Simulation summary

Compound  Symmetry  System  Method  Remark  Result
ZrTi3N4  I4/mmm  B substituting for N (next to 4 Ti and 2 Zr), 1 in 16  r²SCAN  -  density of states within about 0.4 eV of the Fermi level 0.386 states/eV per atom
gamma-TiCu  P4/nmm  copper-site lithium, 25% Li-doped  r²SCAN  -  lattice constant a 3.087 Å; lattice constant c 6.006 Å; mean distance from the doped site to its 9 nearest neighbours 2.617 Å; change in volume per atom 1.448 %
La$_{4}$Pt$_{3}$Ag  Pmm2  silver-site magnesium, 1 out of 4  HSE06  -  density of states within about 0.4 eV of the Fermi level 0.655 states/eV per atom
Bi$_{2}$Sb$_{2}$Se$_{3}$Te$_{3}$  C2/m  neutral vacancy on the antimony sublattice, supercell size: 30 atoms  CAM-B3LYP  doubtful: the moment doesn't fit the electron count, so bands are partly filled on this k-mesh  theoretical widest gap near the Fermi level 0.569 eV; theoretical gap between filled and empty levels 0.000 eV; net spin moment of the cell 2.5 μB; largest spin moment on one atom 0.278 μB